First-principles data

- Lu₂AlGaB₈ in Amm2, no. 38, (010) surface, 9.2 Å thin film: PET-OMAD-S (machine-learned potential) surface energy 2.47 J/m²
- Sn₄As₃ in R3̄m, no. 166, (101̄1) surface, 3.5 Å thin film: PET-MAD-S 1.6 (machine-learned potential) surface energy 0.55 J/m²